Simulation summary

With GGA-PBEsol, we obtain for In7GaTe8 in C2 a lattice constant a of 10.86 Å, a lattice constant b of 8.314 Å and a lattice constant c of 10.86 Å.
Calculations on an Al substitutional on Zn (Al(Zn)) (site 1 of 4) in trigonal Zn8NbTi3 in P3m1 (1 in 24) with r²SCAN yield a substitution energy of -0.34 eV.
Calculations on MoNi3 in P63/mmc with GGA-PBEsol yield a formation energy of -0.06 eV per atom.
Calculations on a Pd substitutional on Sn (Pd(Sn)) in A15 niobium stannide (1 in 8) with rev-vdW-DF2 (remark: doubtful: it includes the strain energy of another functional's geometry) yield a substitution energy of -0.04 eV.
With HSE06+D3(BJ), we obtain for a Sn substitutional on vanadium (Sn(V)) in 1T-vanadium(IV) sulfide in P-3m1 (1 in 9) (remark: doubtful) a net spin moment of the cell of 8 μB.
With r²SCAN, we obtain for the (10-10) facet of hexagonal nickel monosulfide (11.8 Å film) a surface energy of 0.56 J/m².
With mBEEF, we obtain for tetragonal CdCa2SbBr3 in P4/mmm (remark: doubtful: the cell and its end members may not have kept one structure) an energy of mixing from Ca3SbBr3 and Cd3SbBr3 in the Pm-3m structure of -30.38 meV/atom.
Calculations on tetragonal AlCo2Ta2Sb in I-42d with LDA+U yield a computed smallest direct gap of 0.727 eV.
With MACE-MPA-0 (machine-learned potential), we obtain for a neutral vacancy on the In sublattice (V(In)) in tetragonal GaInTi2 in P4/mmm (32-atom cell, from the pure elements) a formation energy of 1.51 eV.
With r²SCAN, we obtain for a neutral S-on-Se antisite (site 1 of 2) in Cd4SSe2Te in R3m (32-atom cell) a computed widest gap near the Fermi level of 0.380 eV and a computed gap between filled and empty levels of 0.380 eV.
Calculations on the (0 0 1) facet of orthorhombic BiMnSe2Br in Pnma (12.7 Å film) with GGA-PBEsol (remark: not the ground state) yield an ionization potential of 4.22 eV.
With r²SCAN, we obtain for tetragonal Ni3CoFe in I4mm a lattice constant a of 2.465 Å, a lattice constant c of 17.82 Å, a density of 8.920 g/cm³, a mean distance to the nearest neighbour of 2.459 Å and a shortest distance between two atoms of 2.451 Å.
Calculations on the (1 1 0) facet of orthorhombic SnPd (5.0 Å film) with GGA-PBEsol yield a surface energy of 1.09 J/m².
Calculations on tetragonal Al6Cu2Ru3Co in I4mm with r²SCAN (remark: doubtful: the average over energy may be far from the value at the Fermi level itself, and can even change the other way) yield a density of states within about 0.4 eV of the Fermi level of 0.304 states/eV per atom.
With BEEF-vdW, we obtain for K2AgAuTe2 in P-6m2 a computed band gap of 0.00 eV.
Calculations on a Sb substitutional on Sn (Sb(Sn)) in tetragonal SnInAg5 in P4/mmm (1 in 4) with HSE (remark: doubtful) yield a substitution energy of -0.16 eV.